Computed values

PBEsol+D3(BJ) run on CdHg5Zn2S4Se4 (Amm2) (remark: doubtful: it includes the strain energy of another functional's geometry) finished: energy of mixing from Cd3ZnS2Se2 and Hg3ZnS2Se2 in the Pmm2 structure = 0.609 meV/atom